BeBiO3 (R3)
functional: PBEsol
remark: without LO-TO splitting
highest zone-center phonon frequency: 808 cm-1

WPtNi2 (I-4m2)
functional: EAM (force field)
volume: 13.1 Å³/atom

In₂GaN₃ (P3̄m1, #164), uniaxially strained by +1.5% along [0001]
functional: GFN1-xTB (tight binding)
volume: 13.2 Å³/atom

In2GaN2As (P3m1)
functional: HSE06
elastic constant C33: 205.4 GPa
elastic constant C44: 39.11 GPa
Poisson's ratio (Hill average): 0.319
Vickers hardness (empirical estimate): 6.780 GPa
longitudinal speed of sound in a polycrystal: 5.180 km/s
transverse speed of sound in a polycrystal: 2.670 km/s

HgPbSe₂ (P4̄m2, #115)
functional: HSE06
calculated smallest direct gap: 1.321 eV

W₃Mo₃SnGe (R3, #146)
functional: LDA+SOC
density of states within about 0.2 eV of the Fermi level: 0.507 states/eV per atom

La₆IrO₁₂ (R3̄, #148)
functional: MACE-MPA-0+D3(BJ) (machine-learned potential)
bulk modulus: 118 GPa

ZrZnAg (I4mm, #107)
functional: r2SCAN+SOC
density of states within about 0.2 eV of the Fermi level: 0.847 states/eV per atom
mean Fermi velocity: 4.364 10⁵ m/s

ZnHg3Se4 (R3m)
functional: HSE06
calculated band gap: 0.20 eV

InAlPSb (Pmm2, #25)
functional: r²SCAN
calculated band gap: 0.61 eV

AuGaS₂ (R3̄m, #166)
functional: PBEsol
lowest optical phonon at the zone centre (negative if imaginary): 66.90 cm⁻¹
mean electronic relative permittivity: 9.493
mean linear thermal expansion coefficient at 300 K: 6.755 10⁻⁶/K
thermal expansion coefficient across the c axis at 300 K: 7.457 10⁻⁶/K
thermal expansion coefficient along the c axis at 300 K: 5.351 10⁻⁶/K
mean Grüneisen parameter at 300 K: 0.741

double perovskite Sr2AlTaO6 (Fm-3m), +2.4% uniaxial strain along [001], other dimensions held
functional: BEEF-vdW
energy relative to the unstrained cell: 5.184 meV/atom
uniaxial stress, positive in tension: 5.754 GPa

SnGe₃Se₃Te (Pm, #6)
functional: r2SCAN+rVV10
hole mass (harmonic mean over directions): 0.381 m_e

Zr2TiS3H3I3 (Cm)
functional: rVV10
remark: without LO-TO splitting
highest zone-center phonon frequency: 1113 cm-1

Hf₃CN₂ (I4/mmm, #139)
functional: r²SCAN
volume: 11.8 Å³/atom

RbCu₄P₃ (R3̄m, #166)
functional: MACE-MPA-0 (machine-learned potential)
remark: without LO-TO splitting
highest zone-center phonon frequency: 301 cm-1